Computed values

tetragonal Ni4ZrP2 (space group P42/mnm), (211)-oriented surface / RPBE / adsorption energy of H by RPBE: -0.61 eV / adsorption energy of CH3 by RPBE: 0.58 eV / adsorption energy of H less that of CH3 by RPBE: -1.19 eV